Computed values

Q: What does transition-state theory with Eckart tunneling on PBE0-D3(BJ)//ωB97X-D3(BJ) give for the gas-phase reaction Ru(chd)(CO)2 + Si(OH)(NH2)3 → RuH(OSi(NH2)3)(chd)(CO)2 (second reactant: a molecular model of a silanol on nitride; surface modeled: silicon nitride; chd: 1,3-cyclohexadiene) (remark: not checked against measurements; part of the path wasn't followed, so the barrier may be higher)?
A: The log10(k_∞/cm³ molecule⁻¹ s⁻¹) at 100 °C is -28.1, the log10(k_∞/cm³ molecule⁻¹ s⁻¹) at 200 °C is -25.7, the log10(k_∞/cm³ molecule⁻¹ s⁻¹) at 300 °C is -24.0 and the log10(k_∞/cm³ molecule⁻¹ s⁻¹) at 400 °C is -22.9.